| Formula | Symmetry | Case | Functional | Remark | Result |
|---|---|---|---|---|---|
| ZnAg$_{2}$SiTe$_{4}$ | I$\bar{4}$, no. 82 | Zn$_{Si}$, under the most favorable growth conditions for the defect | r2SCAN+rVV10 with HSE06 band edges | - | formation energy at the VBM for charge state 0 1.59 eV; formation energy at the VBM for charge state -1 1.67 eV; formation energy at the VBM for charge state -2 2.09 eV |
| HfSe$_{2}$ (0001) surface | R$\bar{3}$m, no. 166 | top layer Se, then Hf, from the bulk band edges | r2SCAN+rVV10 | - | VBM depth below vacuum 5.9 eV |
| GeSi$_{2}$O$_{6}$ | C2/c, no. 15 | excess electron self-trapped as a small polaron | DFT-r2SCAN | - | energy gain upon self-trapping 0.81 eV; depth of the level below the bottom of the conduction band 3.16 eV; energy cost of the lattice distortion 2.35 eV; migration barrier 0.81 eV |
| Ge$_{0.722}$Si$_{2.278}$N$_{4}$ | P6$_{3}$/m, no. 176 | random substitutional alloy | DFT-r2SCAN | - | alloy mixing energy E$_{mix}$ 5.2 meV per atom; enthalpic interaction parameter 0.066 eV per shared site; density ρ 3.78 g cm⁻³; excess volume relative to Vegard's law -0.1 % |
| stannite SnMnCu$_{2}$Se$_{4}$ (001) surface | - | top layer a half-occupied layer of Cu, then 2 Se, pattern: 2 of 2 that end so, from the bulk band edges | DFT-r2SCAN | - | VBM depth below vacuum 4.9 eV |
| Pd$_{5}$Sr (10$\bar{1}$1) surface | P6/mmm, no. 191 | top layer a half-occupied layer of Pd, then Pd and Pd and, on the other side, top layer a half-occupied layer of Pd, then SrPd$_{2}$ | DFT-r2SCAN | - | average surface energy 1.44 J/m^2; half the trace of the mean surface stress tensor (tensile positive) 1.2 N/m |
| SnSr$_{2}$S$_{4}$ | Ama2, no. 40 | v$_{Sr}$, 4b site (0.25, 0.19, 0.46), under growth conditions most favorable to the defect | r2SCAN+rVV10 with HSE06 band edges | further charges may be stable | formation energy at the VBM for charge state +4 0.87 eV; formation energy at the VBM for charge state +2 1.07 eV; formation energy at the VBM for charge state 0 2.22 eV; formation energy at the VBM for charge state -2 4.61 eV |
| Co$_{2}$CaGe$_{2}$ (101) surface | I4/mmm, no. 139 | top layer Ge, then Co | DFT-r2SCAN | - | surface formation energy 1.6 J/m^2 |